r2SCAN+U gives a random alloy of Sr2Mo0.75Ru0.25O4 (No. 139) (remark: One of its two starts of the spins gave no result, and may have been far lower, so its energies are only upper limits) a mean nearest neighbour distances (Mo–O) of 2.00 Å and a mean nearest neighbour distances (Ru–O) of 2.01 Å.
r2SCAN+U predicts that a random alloy of YTi0.75Fe0.25O3 (No. 62) has a mean nearest neighbour distances (Ti–O) of 2.03 Å and a mean nearest neighbour distances (Fe–O) of 2.12 Å.
r2SCAN+rVV10 predicts that a random alloy of Cd0.25Zn0.75GeAs2 (No. 122) has a mean nearest neighbour distances (Cd–As) of 2.60 Å and a mean nearest neighbour distances (Zn–As) of 2.45 Å.
r2SCAN gives a random alloy of Gd2SnRuO7 (No. 227) a mean nearest neighbour distances (Sn–O) of 2.06 Å and a mean nearest neighbour distances (Ru–O) of 2.01 Å.
r2SCAN+rVV10 gives a random alloy of Cd0.875Zn0.125GeAs2 (No. 122) a mean nearest neighbour distances (Cd–As) of 2.63 Å and a mean nearest neighbour distances (Zn–As) of 2.49 Å.
r2SCAN+rVV10 predicts that a random alloy of AlSb0.927N0.073 (No. 216) has a mean nearest neighbour distances (Al–Sb) of 2.66 Å and a mean nearest neighbour distances (Al–N) of 2.04 Å.
r2SCAN+U gives a random alloy of Ta2V0.25Fe0.75O6 (No. 136) a mean nearest neighbour distances (V–O) of 2.13 Å and a mean nearest neighbour distances (Fe–O) of 2.14 Å.
r2SCAN predicts that a random alloy of BeTeSe (Se content 10.8%) (No. 216) has a mean nearest neighbour distances (Be–Te) of 2.44 Å and a mean nearest neighbour distances (Be–Se) of 2.30 Å.